Formula; Symmetry; Case; Method; ¹⁷O isotropic hyperfine coupling constant [MHz]; ¹⁷O axial hyperfine parameter b with A∥ = a + 2b [MHz]; ¹⁷O C_Q [MHz]; N↑ − N↓ in the atom's Voronoi cell [electrons]
alpha-quartz silicon(IV) oxide; P3221, No. 154; C_O-F_i pair, charge 0, spin 1/2, about C1 symmetry, nucleus: O with 2 Si at 1.61 to 1.62 Å, 2.79 Å from the atom with the most spin; DD-PBE0 on HSE06 geometries; -5.07; -2.80; -5.43; 0.016